DFT results

| formula | case | method | remark | reaction energy of the ligand's uptake [eV] |
|---|---|---|---|---|
| bare β-Ga2O3(010) | reaction Ga(acac)2* + Hacac(g) → Ga(acac)3* + H* (on O) at a top Ga atom (originally bonded to 3 O), 1.37 nm² cell | rev-vdW-DF2//r2SCAN+rVV10 | not checked against measurements; a state may be metastable; crowded by its periodic images; the surface is metastable, as it has a lower form | -1.72 |
| (0001) facet of LaF<sub>3</sub> | reaction La* + F* + H2(g) → LaH* + HF(g) at a top La atom (originally bonded to 9 F), 1.33 nm² cell | rev-vdW-DF2//r2SCAN+rVV10 | not checked against measurements | 2.15 |
| α-cristobalite SiO2(101) with 4.9 F per nm² | reaction Si* + F* + C2H6(g) → Si(C2H5)* + HF(g) at a top Si atom (originally bonded to 3 O and 1 F), 1.63 nm² cell | RPBE//r2SCAN+rVV10 | not checked against measurements | 1.43 |
| β-ZrF<sub>4</sub> (100) surface | reaction Zr(HCOO)* + F* + HCOOH(g) → Zr(HCOO)2* + HF(g) at a top Zr atom (originally bonded to 6 F), 1.54 nm² cell | rev-vdW-DF2//r2SCAN+rVV10 | not checked against measurements | 0.05 |
| amorphous ZrF4 | reaction Zr(acac)* + F* + Sn(acac)2(g) → Zr(acac)2* + SnF(acac)(g) at a top Zr atom (originally bonded to 6 F), 1.39 nm² cell | ωB97M-V//r2SCAN+rVV10 | not checked against measurements; a state may be metastable; crowded by its periodic images; one site of one small amorphous model | -0.78 |
| (110) facet of ZnF<sub>2</sub> | reaction Zn(C2H5)* + F* + C2H6(g) → Zn(C2H5)2* + HF(g) at a top Zn atom (originally bonded to 5 F), 1.65 nm² cell | rev-vdW-DF2//r2SCAN+rVV10 | not checked against measurements; a state may be metastable | 2.56 |
| bare bixbyite In2O3(111) | reaction In* + CH3SH(g) → In(SCH3)* + H* (on O) at a top In atom (originally bonded to 5 O), 1.78 nm² cell | HSE06-D3(BJ)//r2SCAN+rVV10 | not checked against measurements; a state may be metastable | -1.20 |
| fluorinated monoclinic HfO2(-111), with 18.3 F per nm² | reaction Hf* + F* + SiCl4(g) → HfCl* + SiFCl3(g) at a top Hf atom (originally bonded to already come out onto the surface, 6.3 Å from its site, and has 6 F), in a rebuilt form of the surface, 1.31 nm² cell | RPBE//r2SCAN+rVV10 | not checked against measurements; the surface has many rebuilt forms, and lower ones may exist; the surface is metastable, as it has a lower form | -0.15 |
| amorphous AlF<sub>3</sub> model | reaction Al* + F* + HBr(g) → AlBr* + HF(g) at a top Al atom (originally bonded to 5 F), 1.39 nm² cell | r2SCAN+rVV10 | not checked against measurements; one site of one small amorphous model | 0.36 |
| pristine hexagonal La<sub>2</sub>O<sub>3</sub>(0001) | reaction La* + HCOOH(g) → La(HCOO)* + H* (on O) at a top La atom (originally bonded to 6 O), 1.20 nm² cell | RPBE//r2SCAN+rVV10 | not checked against measurements | -1.04 |
| (01-12) facet of InF<sub>3</sub> | reaction In(OCH3)2* + F* + Si(CH3)3(OCH3)(g) → In(OCH3)3* + SiF(CH3)3(g) at a top In atom (originally bonded to 6 F), 1.17 nm² cell | rev-vdW-DF2//r2SCAN+rVV10 | not checked against measurements | -0.21 |
| clean (01-12) surface of Cr<sub>2</sub>O<sub>3</sub> | reaction Cr(acac)2* + Hacac(g) → Cr(acac)3* + H* (on O) at a top Cr atom (originally bonded to 5 O), 1.32 nm² cell | rev-vdW-DF2//r2SCAN+rVV10 | not checked against measurements; a state may be metastable; crowded by its periodic images | -0.99 |
| (10-14) facet of CoCl<sub>2</sub> | reaction Co* + TMEDA(g) → Co(TMEDA)* (TMEDA = tetramethylethylenediamine) at a top Co atom (originally bonded to 5 Cl), 1.49 nm² cell | HSE06-D3(BJ)//r2SCAN+rVV10 | not checked against measurements | -1.54 |
| (10-14) facet of MnCl<sub>2</sub> | reaction Mn* + Cl* + Hacac(g) → Mn(acac)* + HCl(g) at a top Mn atom (originally bonded to 5 Cl), 1.58 nm² cell | HSE06-D3(BJ)//r2SCAN+rVV10 | not checked against measurements | 0.25 |
| (10-14) facet of NiCl<sub>2</sub> | reaction Ni(acac)* + Cl* + Hacac(g) → Ni(acac)2* + HCl(g) at a top Ni atom (originally bonded to 5 Cl), 1.44 nm² cell | r2SCAN+rVV10 | not checked against measurements | 0.19 |
| amorphous HfF<sub>4</sub> model | reaction Hf* + F* + Si(CH3)3(OCH3)(g) → Hf(OCH3)* + SiF(CH3)3(g) at a top Hf atom (originally bonded to 6 F), 1.39 nm² cell | RPBE//r2SCAN+rVV10 | not checked against measurements; one site of one small amorphous model | -0.37 |